DFT results

LaF3 (0001) surface, ligand transfer F* + Al(CH3)3 → CH3* + AlF(CH3)2, which hands CH3 to a top La atom (originally bonded to 9 F; already with 1 CH3 in place of as many F), 1.33 nm² slab cell / ωB97M-V//r²SCAN+rVV10 (remark: r2SCAN+rVV10 missed its lab check on barriers; a higher saddle may lie on the way; a lower path may exist) / activation barrier (from the adsorbed state) 1.69 eV / transition-state energy (relative to the separated reactants) 0.17 eV / reverse barrier (from the adsorbed products) 0.34 eV
indium gallium zinc oxide in P2/m, (O_i + Hf_In) complex, ordered-cation cell, In site, coordination number 6 (O), d_avg = 2.19 Å, M = 0 μB (q = +1), M = 1 μB (q = 0), metastable at q = +1 / DD-r²SCAN (remark: a lower electronic state was found; one charge is never the lowest (negative U); from an extrapolated curve; such barriers missed their lab check, and real ones can be far lower) / Marcus capture barrier (electron capture at charge +1) 0.30 eV / Marcus capture barrier (hole capture at charge 0) 0.00 eV
amorphous indium gallium zinc oxide with an atomic ratio of In:Ga:Zn = 1:1:4, Zn atom (bonded to 4 O; 3.85 Å from the defect) at interstitial H (charge -1; as a hydroxyl; nearest metals Zn at 2.5 Å, Zn at 2.5 Å, Zn at 2.5 Å, Zn at 2.8 Å and Ga at 3.2 Å) / LAK on r²SCAN geometries (remark: such values missed their lab check; a learned potential made the glass; it may ionize in a larger cell; metals trap two of the electrons, and in HSE06 such forms are almost never as stable as charge +1) / quadrupole coupling C_Q of ⁶⁷Zn 21.1 MHz
amorphous indium gallium zinc oxide with an atomic ratio of In:Ga:Zn = 2:3:1, O atom (neighbours Ga at 1.83 Å (which has 4 O), Ga at 1.85 Å (4 O), In at 2.27 Å (6 O); H at 2.21 Å; 2.22 Å from the defect) at interstitial H (charge -1; as H on metal; nearest metals Ga at 1.5 Å, Ga at 2.5 Å, Ga at 2.7 Å, In at 2.9 Å and In at 3.2 Å) / r2SCAN (remark: such values missed their lab check; a learned potential made the glass; usually not the lowest form at this charge) / quadrupole coupling C_Q of ¹⁷O 7.25 MHz / field-gradient asymmetry η 0.49
monoclinic hafnium dioxide, (V_O + Ba_Hf) complex, charge -1, spin 1/2, on the O site with 3 Hf at a mean 2.08 Å, about C1 symmetry, nucleus: O with 4 Hf at 2.07 to 2.25 Å, 5.52 Å from the atom with the most spin / PBEsol on HSE06 geometries (remark: the sign means little, as η is near 1) / quadrupole coupling eQVzz/h of ¹⁷O 0.80 MHz
amorphous gallium-zinc oxide (1:5 Ga:Zn), Zn atom (bonded to 4 O; 3.39 Å from the defect) at an O vacancy (charge 0; the missing O was bonded to 1 Ga and 3 Zn; nearest metals Ga at 1.4 Å, Zn at 1.7 Å, Zn at 2.0 Å, Zn at 2.3 Å and Zn at 3.4 Å) / HSE06 on r²SCAN geometries (remark: such values missed their lab check; a learned potential made the glass) / quadrupole coupling C_Q of ⁶⁷Zn -11.3 MHz
4H-carborundum in P63mc, (Ti_Si + O_C) complex, 4H polytype, charge -1, spin 1/2, on the hexagonal site of C and the quasi-cubic site of Si, about Cs symmetry, nucleus: Si with 4 C at 1.84 to 1.89 Å, 3.32 Å from the atom with the most spin, mean of 2 alike / PBEsol on HSE06 geometries (remark: the isotropic part lacks core polarization) / isotropic ²⁹Si hyperfine coupling a -21.5 MHz / axial ²⁹Si hyperfine coupling b (A∥ = a + 2b) -1.27 MHz
non-crystalline AlOF, ligand transfer F* + BBr3 → Br* + BFBr2, which hands Br to a top Al atom (originally bonded to 4 F and 2 O), 1.39 nm² slab cell / HSE06-D3(BJ)//r²SCAN+rVV10 (remark: not checked against measurements; one site of one small amorphous model; the starting site has a lower form) / adsorption energy before reaction (negative if bound) -0.72 eV / reaction energy (from the separated reactants to the separated products) -0.44 eV / reaction energy (from the separated reactants to the adsorbed products, before desorption) 0.00 eV